compound & space group & method & density [g/cm³] & energy above competing phases [meV/atom] \\
\hline
Na2LiFeF6 & Fm-3m & r2SCAN+U & 3.20 & 52 \\